Computed values

Within GGA-PBE, a sheet of GeSe is found to have a mean distance to the nearest neighbour of 2.540 Å, a height between the outermost atoms of 2.607 Å, a lattice constant a of 3.979 Å, a lattice constant b of 4.269 Å and a mean distance from the Ge site to its 5 nearest neighbours of 2.852 Å.

Within GGA-PBEsol, Sc2ZnSn in P4/mmm (using the Sc2ZnPb cell parameters) is found to have a mean distance to the nearest neighbour of 2.958 Å and a mean distance from the Sn site to its 14 nearest neighbours of 3.230 Å.

CaCo2Zn9 in P6/mmm (biaxially strained by -3.6% in the (0001) plane, cell otherwise fixed) was studied in GGA-PBEsol, where its mean distance to the nearest neighbour equals 2.448 Å, its shortest distance from Zn to its first shell of neighbours equals 2.319 Å and its longest distance from Zn to its first shell of neighbours equals 3.008 Å.

AgCrO2 in C2/m (biaxially strained by -3% in the (100) plane, cell otherwise fixed) was studied in GGA-PBEsol, where its mean distance to the nearest neighbour equals 1.959 Å, its shortest distance from Ag to its first shell of neighbours equals 2.026 Å and its longest distance from Ag to its first shell of neighbours equals 2.026 Å.

Within GGA-PBE, TiCoSi in P-62m (biaxially strained by +1% in the (0001) plane, cell otherwise fixed) is found to have a mean distance to the nearest neighbour of 2.433 Å, a shortest distance from Si to its first shell of neighbours of 2.351 Å and a longest distance from Si to its first shell of neighbours of 2.633 Å.

Mg3HgS2Se2 in Cm (using the Cd3HgS2Se2 cell parameters) was studied in r2SCAN meta-GGA, where its mean distance to the nearest neighbour equals 2.582 Å and its mean distance from the Mg site to its 4 nearest neighbours equals 2.585 Å.

Within rev-vdW-DF2, CrSSe in P3m1 (-4.5% biaxial strain in the (0001) plane, other dimensions held) is found to have a mean distance to the nearest neighbour of 2.341 Å, a shortest distance from Se to its first shell of neighbours of 2.467 Å and a longest distance from Se to its first shell of neighbours of 2.467 Å.

Co4GeSi3 in R3 ([0001]–[11-20] shear strain: +2.25%) was studied in GGA-PBEsol, where its mean distance to the nearest neighbour equals 2.304 Å, its shortest distance from Co to its first shell of neighbours equals 2.283 Å and its longest distance from Co to its first shell of neighbours equals 2.786 Å.

Within GGA-PBEsol, SnSiGe2 in I-42d (biaxially strained by +3% in the (001) plane, cell otherwise fixed) is found to have a mean distance to the nearest neighbour of 2.513 Å, a shortest distance from Sn to its first shell of neighbours of 2.687 Å and a longest distance from Sn to its first shell of neighbours of 2.687 Å.

Within GGA-PBEsol, Ni15Al4Ge in P4/mmm ([110]–[001] shear strain: +0.75%) is found to have a mean distance to the nearest neighbour of 2.480 Å, a shortest distance from Al to its first shell of neighbours of 2.479 Å and a longest distance from Al to its first shell of neighbours of 2.506 Å.

Mg7Mn in Fm-3m (using the Mg7Ti cell parameters) was studied in GGA-PBE, where its mean distance to the nearest neighbour equals 3.140 Å and its mean distance from the Mn site to its 12 nearest neighbours equals 3.140 Å.

A sheet of Ga6Te3Se2S (+3% uniaxial strain along a shortest lattice vector) was studied in GGA-PBE, where its mean distance to the nearest neighbour equals 2.522 Å, its height between the outermost atoms equals 4.912 Å, its shortest distance from Te to its first shell of neighbours equals 2.660 Å, its longest distance from Te to its first shell of neighbours equals 2.675 Å and its transverse strain in the plane equals -0.569 %.